With optB88-vdW//rev-vdW-DF2, we obtain for SiH4 adsorbed on Si-terminated Mo3Si(110) precovered with 17.7 Si per nm² (1.35 nm² cell) (remark: the same calculation in rev-vdW-DF2 missed its lab check on clean surfaces; the search may have missed a lower arrangement of the layer) an Ead (negative = bound) of -0.40 eV. With r2SCAN on HSE06 geometries, we obtain for Os on Hf's site in monoclinic HfO2 in P21/c (charge +3, spin 1/2, about C1 symmetry, nucleus: O with 1 Os at 1.96 Å and 2 Hf at 2.14 to 2.16 Å, 1.96 Å from the atom with the most spin) (remark: in a test radical the isotropic part was over 25% off the all-electron value) a ¹⁷O isotropic hyperfine coupling constant of -2.87 MHz and an A_dip(¹⁷O) (A∥ = A_iso + 2A_dip) of -5.55 MHz. Calculations on a zirconium dopant on a gallium site next to a lithium dopant on a gallium site in beta-Ga2O3 (charge 0, spin 1/2, on the Ga site with 4 O at a mean 1.84 Å and the Ga site with 6 O at a mean 2.00 Å, about C1 symmetry, nucleus: Ga with 4 O at 1.83 to 1.86 Å, 3.29 Å from the atom with the most spin) with DD-PBE0 on HSE06 geometries yield a ⁶⁹Ga nuclear quadrupole coupling eQV_zz/h of 16.8 MHz and a net spin within the atom's Voronoi cell of -0.002 electrons. Calculations on the fourth transition state in the aqueous cleavage of the Si-N bond of SiF3-NHSiH3 (a cluster model of silicon nitride) by acid hydrolysis with H3O⁺ (2 further explicit waters, etchant at 1 mol/L, associative path; at this point: Si-O breaks and H transfer) with B3LYP-D4/C-PCM yield a Si–N distance to the leaving group of 1.923 angstrom and an absolute value of the imaginary frequency of 42 cm⁻¹. With HISS, we obtain for an As vacancy near the interface of Al2O3 on As-terminated In0.5Ga0.5As(001) (9.7 Å into the In0.5Ga0.5As from interface 1, the upper As-terminated (001) face of In0.5Ga0.5As against Al2O3, at a site bonded to 2 Ga + 2 In) (remark: one site in one model; one charge is only metastable; the same calculation in HSE06 missed its lab check) a +3/+1 CTL relative to the In0.5Ga0.5As VBM of -0.14 eV, a +2/+1 CTL relative to the In0.5Ga0.5As VBM of -0.42 eV and a +1/0 CTL relative to the In0.5Ga0.5As VBM of 0.97 eV. Calculations on a zirconium dopant on an aluminum site next to a gallium dopant on an aluminum site in w-AlN (charge 0, spin 1/2, about Cs symmetry, nucleus: N with 2 Al at 1.86 Å, 1 Ga at 1.92 Å and 1 Zr at 2.20 Å, 2.2 Å from the atom with the most spin) with r2SCAN on HSE06 geometries (remark: in a test radical the isotropic part was over 25% off the all-electron value) yield a ¹⁴N isotropic hyperfine coupling constant of -0.73 MHz and a dipolar hyperfine coupling T of ¹⁴N (A∥ = A_iso + 2T) of 1.06 MHz. Calculations on the gas-phase addition VOCl3 + Si2H6 → V(SiH3O)(SiH3)Cl3 with PW6B95-D3(BJ)//ωB97X-D3(BJ) (remark: not checked against measurements) yield an enthalpy barrier at 298 K with respect to the free reactants on the singlet potential energy surface of 97.8 kJ mol⁻¹. Calculations on substitutional Ni on the Ge site at the 90° Shockley partial dislocation in Ge in Fd-3m, #227 (Burgers vector 1/6⟨112⟩, line along ⟨110⟩, glide plane (111), core structure: glide set, with the single-period reconstruction, one defect per 16.1 Å of line) with DFT (r2SCAN) yield a shortest interatomic distance from Ni in the bulk crystal (charge state -1) of 2.30 angstrom, a Löwdin atomic charge on Ni in the bulk (q = -1) of 0.66 e and a m_Hirshfeld(Ni) in the bulk, q = -1 of 1.02 μ_B. Calculations on a Si dangling bond (backed by two Si and one Ge, a centre of the Pb family) near the interface of SiO2 on Si0.5Ge0.5(001) with the in-plane lattice parameter of the Si0.5Ge0.5 fixed to that of Si (0.9 Å into the Si0.5Ge0.5 from interface 1, total charge 0, reaction: Si• + HCl → Si-Cl + H) with LC-ωPBE (remark: one path at one site in one model; not checked against measurements) yield a reaction energy at infinite separation of reactants and products of 0.60 eV. Calculations on a Ga atom (bonded to 4 O at 1.84 to 1.93 Å) in non-crystalline In–Ga–Zn oxide with [In]:[Ga]:[Zn] = 2:3:1 (defect-free, quenched sample 6) with DFT (r2SCAN) (remark: such values missed their lab check; a learned potential made the glass) yield a NQCC C_Q for Ga-71 of 25.2 MHz and a η (EFG) of 0.51. Calculations on the band of the Si-O stretch of OH bonded to Si (mixed with the symmetric N-C stretch of CH3 bonded to N; the higher in wavenumber of 2 such; 2 modes per cell) at the reacting site after the step O-H* + Mo(NMe2)4 → O-Mo(NMe2)3* + HNMe2 on hydroxylated α-cristobalite SiO2(101) (single silanols, 4.9 OH/nm²) (1.6 nm² cell) with r2SCAN+rVV10 (remark: not checked against measurements; the product may have lower forms) yield an IR intensity per cell from the dynamic dipole normal to the surface of 150 km/mol. With TASK, we obtain for a (V_N + 2H) defect near the interface of Al2O3 with the GaN(0001) substrate (0.9 Å into the GaN from interface 2, the N face, (000-1), of GaN against Al2O3) (remark: one site in one model; shallow levels aren't counted; the passivant doesn't stay bonded at the defect; includes a wider rearrangement of the stack; the defect moves or rebonds away from this site) a stable defect charge at EF − EV = 0, with EV that of GaN of 5 e and a q(EF = E_CBM), GaN of -1 e. Calculations on Al,Ta co-doped antipolar orthorhombic Pbca ZrO2 with 6.25% Al and 6.25% Ta on the cation sites (clamped to the polar phase's (001) plane at +2% biaxial strain, in its own lowest orientation, one quasi-random Zr28Al2Ta2O64 cell) with DFT (LDA) (remark: not checked against measurements) yield a ΔE relative to the m-phase film of 74.5 meV per formula unit. With HSE06 (partly with r2SCAN force constants) + T-matrix and Boltzmann transport, we obtain for an iodine substitutional in C in Fd-3m, #227 (charge +2, 1 unpaired electron, no free-carrier scattering, 1e20 defects/cm³) (remark: the same calculation in r2SCAN missed its lab check on dopants that give free carriers; leaves out scattering by the defect's spin or reorientation; from a small supercell, whose images affect the defect strongly) a mean phonon-defect scattering rate at 4 THz (mass perturbation only) of 7.0 ns⁻¹, a mean phonon-defect scattering rate at 6 THz (mass perturbation only) of 140 ns⁻¹, a mean phonon-defect scattering rate at 8 THz (mass perturbation only) of 900 ns⁻¹, a mean phonon-defect scattering rate at 12 THz (mass perturbation only) of 100 ns⁻¹, a mean phonon-defect scattering rate at 16 THz (mass perturbation only) of 60 ns⁻¹ and a mean phonon-defect scattering rate at 24 THz (mass perturbation only) of 75 ns⁻¹. With harmonic transition-state theory on r2SCAN+rVV10//rev-vdW-DF2, we obtain for the reaction CoCp2* → Co(cyclo[CCHCHCHCH])(Cp)* + H* on Co/Si-terminated CoSi(100) precovered with 5.1 CH3 per nm² (1.56 nm² cell) (remark: the same calculation in rev-vdW-DF2 missed its lab check on clean surfaces' barriers; the slab's lower magnetic state isn't used; may be too fast, as any rise to the separated fragments isn't counted) a log10 k_fwd (s⁻¹) at 200 °C of 13.0, a log10 k_fwd (s⁻¹) at 300 °C of 13.1 and a log10 k_fwd (s⁻¹) at 400 °C of 13.1. With RPBE, we obtain for TiO2 in P42/mnm (rutile-type structure, in tension along [100], other stresses relaxed) (remark: past the first instability in r2SCAN) a true tensile stress σ at ε = 2.5% of 3.61 GPa, a true tensile stress σ at ε = 5% of 7.30 GPa, a true tensile stress σ at ε = 7.5% of 10.9 GPa, a true tensile stress σ at ε = 10% of 14.3 GPa, a true tensile stress σ at ε = 12.5% of 17.3 GPa and a true tensile stress σ at ε = 15% of 19.9 GPa. Calculations on vacancy-mediated tantalum diffusion in W in Pm-3n, #223 (on W's site, paired with a vacancy of W) with DFT (r2SCAN) (remark: this method missed its lab check on differences between solutes) yield an activation energy of diffusion with equilibrium vacancies of 6.91 eV and an activation energy of diffusion at a fixed vacancy concentration of 3.15 eV. Calculations on an O atom (neighbours Ga at 1.91 Å (which has 4 O), Zn at 1.96 Å (3 O), Zn at 2.07 Å (4 O), Zn at 2.14 Å (4 O); 3.06 Å from the defect) at an O vacancy with one H 2.2 Å away (charge -1; as H on metal; the missing O was bonded to 1 Ga and 3 Zn; the metals nearest to the vacant site are Ga at 1.5 Å, Zn at 1.7 Å, Zn at 1.8 Å, Zn at 2.0 Å and Ga at 3.3 Å) in amorphous Ga-Zn-O with Ga:Zn = 1:1 with r2SCAN ΔSCF (remark: not checked against measurements; a learned potential made the glass; metals trap two of the electrons; without the cell's charged background, about 0.2 eV higher per unit of positive charge) yield an EB(O 1s) − ⟨EB(O 1s, defect-free film)⟩ of 0.35 eV. Calculations on RuO4 on Si(100)-(2×1) where every dimer carries one NH2 on one atom and one H on the other, the NH2 always on the same side of the row (coverage 0.85 per nm², intact) with rev-vdW-DF2//r2SCAN+rVV10 (remark: not checked against measurements; the gap nearly closes, so it's sensitive to the cell and method; at best metastable, as a reacted form is lower in r2SCAN+rVV10; a bond of the surface opens) yield an energy of adsorption, negative when adsorption is favorable of -2.56 eV. Calculations on the reaction MoO2Br2(g) + 8/3 SiH3CH3(g) → MoSi2(s) + 2/3 SiBr3CH3(g) + 2 CO(g) + 7 H2(g) with r2SCAN+rVV10//rev-vdW-DF2 (remark: this method missed its lab check, putting depositions too far uphill) yield a reaction energy without zero-point or thermal corrections of 2.51 eV, a reaction free energy ΔG(T = 200 °C, pi = 1 bar for each gas) of -1.40 eV, a reaction free energy ΔG(T = 300 °C, pi = 1 bar for each gas) of -2.05 eV and a reaction free energy ΔG(T = 400 °C, pi = 1 bar for each gas) of -2.72 eV. Calculations on an In atom (bonded to 5 O; to 4 O without the defect; 3.52 Å from the defect) at interstitial H (charge -1; as a hydroxyl; nearest metals In at 2.6 Å, In at 2.7 Å, In at 2.8 Å, In at 3.5 Å and In at 3.6 Å) in amorphous In2O3 (a-In2O3) with DFT (r2SCAN) (remark: not checked against measurements; a learned potential made the glass; the structure isn't a minimum in HSE06; it may ionize in a larger cell; metals trap two of the electrons, and in HSE06 such forms are almost never as stable as charge +1; includes a lasting rearrangement of the glass; without the cell's charged background, about 0.2 eV higher per unit of positive charge; with the core hole its sign may differ) yield an In 1s XPS binding energy shift (initial-state approximation) referenced to the mean of all In sites in the defect-free film of -0.22 eV and an initial-state ΔBE(In 1s) vs. the same atom without the defect of -0.03 eV. Calculations on the reaction Rh(acac)(CO)2* + O* → Rh(CH3C(O)CHC(CH2)O)(CO)2* + OH* on Rh(100) (acac: acetylacetonate) with RPBE//rev-vdW-DF2 yield an Ea relative to separately adsorbed reactants of 1.03 eV. With RPBE on rescaled r2SCAN geometries, we obtain for the C-F pair, with C interstitial and F substituting off-center for Mo, in Mo in Im-3m, #229 (108-site supercell, 2.32 Å apart, sharing no host neighbours, C beside 5 Mo, F beside 3 Mo) (remark: not checked against measurements; may include binding to the vacancy beside F; the interaction reaches far, so further shells and periodic images may matter) a binding energy Eb (positive values indicate an attractive interaction) of 0.638 eV. Calculations on the removal of one surface atom as H2O(g) on initially bare α-MoO3(010), after adsorbing 7.0 HCl per nm² (1.29 nm² cell) with r2SCAN+rVV10 (remark: not checked against measurements; a rebuilt layer, which a real surface needn't reach; an upper bound; the slab may be too thin) yield an energy cost of removal at the easiest site found, with any ligands abstracted from the surface of 0.97 eV.